Simulation summary

MACE-MPA-0 (machine-learned potential) gives W2RuFe3 [Ama2] a B0 of 280 GPa. HSE06@PBE gives ordered In0.5Al0.5P0.5As0.5 [Pmm2] (pressure: 1 GPa) a calculated smallest valence-to-conduction band gap at the same k-point of 1.678 eV. PBE+D3(BJ) gives MoBr3 (molybdenum tribromide) [P63/mcm] (+1.6% (10-10) biaxial strain, out-of-plane dimension fixed) (remark: doubtful: the k-mesh, or the interpolation on it, may be too coarse) a magnetic moment per atom of 0.54 μB per atom. PBEsol predicts that NaMgNdHg [F-43m] (remark: not the ground state) has a lowest zone-centre optic mode frequency (negative when imaginary) of 68.67 cm-1. PET-OMat-S+D3(BJ) (machine-learned potential) predicts that Au4InBi [R3] (-3% (0001) biaxial strain) has a volume per atom of 19.9 Å³ per atom. PET-MAD-S 1.6 (machine-learned potential) gives MgZn5STe5 [P3m1] a Voigt–Reuss–Hill shear modulus of 21.86 GPa, a Hill Young's modulus EH of 56.79 GPa, an elastic stiffness constant C11 of 78.00 GPa, an elastic stiffness constant C12 of 33.26 GPa, an elastic stiffness constant C13 of 26.76 GPa and an elastic stiffness constant C33 of 95.09 GPa. GW (G0W0@LDA) predicts that CaTiO3 (calcium titanate) [P4mm] has a calculated smallest valence-to-conduction band gap at the same k-point of 4.759 eV. Experiment gives CaTiO3 (orthorhombic perovskite, Pnma) a smallest direct gap of 3.5 eV (Gamma-Gamma, approximate). SCAN gives Fe2CoPt3Ni2 [Pmm2] (shear strain of +6.75% between the [001] and [010] directions) a density of states within about 0.2 eV of the Fermi energy of 0.398 states/eV per atom, a spin polarization near EF of -30.99 % and a largest local spin magnetic moment μ_spin of 3.382 Bohr magnetons. B3LYP gives Si2GeO6 [C2] (+1.6% (001) biaxial strain) a calculated smallest valence-to-conduction band gap at the same k-point of 7.187 eV. PBE predicts that Si7Ge3Sn4 [R3m] (pressure: 3 GPa) has a density of states within about 0.4 eV of the Fermi energy of 0.127 states/eV per atom. PBE predicts that MoAl5 [R-3c] has a density of states within about 0.4 eV of the Fermi energy of 0.255 states/eV per atom. LDA predicts that WSeTe [P3m1] (-3.6% biaxial strain in the (0001) plane) has a calculated smallest valence-to-conduction band gap at the same k-point of 0.793 eV. r2SCAN gives Al4Ga3As7 [R3m] (ordered R3m structure with 14% unlike-atom pairs) (remark: doubtful: it includes the strain energy of another functional's geometry) an enthalpy of formation of -0.55 eV per atom. mBJ predicts that Sr4ZrHf3O12 [Pmmm] (at 2 GPa) has an electron effective mass of 0.68 m_0. PBEsol gives SnHgSeTe [Pmm2] (uniaxial [001] strain of -1%) a volume per atom of 27.3 Å³ per atom. PBE+D3 gives a two-dimensional structure of ordered Cd0.5Hg0.5I2 a valence band maximum below the vacuum level of 6.27 eV.